DFT results

gas-phase dissociative ionization e⁻ + MeNHNH2 → N2H3 + CH3⁺ + 2 e⁻, parent molecule: methylhydrazine
functional: ωB97M-V//ωB97X-D3(BJ)
thermodynamic threshold energy at 0 K: 12.49 eV

the gas-phase dissociative ionization e⁻ + InOBr → InBr⁺ + O + 2 e⁻
functional: B2GP-PLYP-D3(BJ)//ωB97X-D3(BJ)
remark: not checked against measurements
thermodynamic threshold energy at 0 K: 11.47 eV